Calculated properties

crystal; symmetry; system; method; remark; result; experiment
IrCoAl2; P4/mmm; +3% biaxial strain in the (001) plane, other dimensions held; MS1; -; net magnetization 0.11 μB per atom; -
Mg₃HfTi₂Ag₆; Cmmm; -; DFT (LDA); -; calculated band gap 0.00 eV; -
LiBaSrO₆At; F-43m; -; hybrid DFT (HSE06); -; calculated minimum vertical band gap 2.718 eV; -
C4HP5; P21/c; -; rVV10; -; lowest zone-centre optic mode frequency (negative when imaginary) 37.59 cm-1; -
CaCO₃; Pmmn; at the lattice parameters of SrCO₃; DFT (r2SCAN); doubtful; m_e* 2.20 m0; -
HfTiO₄; Pm; -; DFT (r2SCAN); -; m_e* 2.39 m0; -
HfV₂WO₁₀; P4; -; mBJ; doubtful; directional harmonic mean hole mass ⟨1/m_h*⟩⁻¹ 8.206 m0; -
FeNb₂O₆; P4₂/mnm; -; hybrid DFT (HSE06); -; calculated band gap 1.77 eV; FeNb2O6 (columbite, Pbcn): band gap 2.08 eV (Fe2+ to Nb5+ charge transfer)
Zr₅VC₆; C2/m; -1.5% biaxial strain parallel to (001); DFT (r2SCAN); -; "density of states N(E) averaged over approximately E_F ± 0.4 eV 0.256 states/eV per atom; total energy per atom referenced to zero strain 9.505 meV atom⁻¹; mean in-plane stress (negative in compression) -8.307 GPa"; -
Mn2IrCo2PdAl2; Imma; -; DFT-PBEsol; -; atomic volume 12.6 A^3/atom; -
Mn₂NbS₄; C2/m; -; DFT (r2SCAN); doubtful: it relaxed to a cell whose proportions differ from the given one's by over 8%; "density of states N(E) averaged over approximately E_F ± 0.2 eV 0.279 states/eV per atom; near-E_F spin polarization 8.20 %; largest local spin magnetic moment μ_spin 4.221 Bohr magnetons"; -
AgGaSe₂O₈; C2/m; -; TPSS; doubtful; directional harmonic mean hole mass ⟨1/m_h*⟩⁻¹ 3.753 m0; -
TiCr₂S₆; C2/m; +1.5% strain along the [010] axis, no transverse cell relaxation; r2SCAN+rVV10; -; calculated band gap 0.00 eV; -
Cd2Al2Se3Te2; P-3m1; -; HSE06+D3; -; atomic volume 27.3 A^3/atom; -
Cd₂Sn₂HgTe₅; P-1; 56% unlike-species pairs, P-1 ordering; PET-OMAD-S (machine-learned potential); -; "polycrystalline shear wave velocity 1.584 km/s; Debye temperature from elastic constants 173.5 K"; -
MnGa₂; P4/mmm; -; optPBE-vdW; -; "density of states N(E) averaged over approximately E_F ± 0.2 eV 0.457 states/eV per atom; average band velocity magnitude at E_F 4.095 10⁵ m/s; near-E_F spin polarization -8.91 %; G_H 60.50 GPa; Young's modulus E in the Hill approximation 149.2 GPa; elastic tensor component C11 205.5 GPa"; -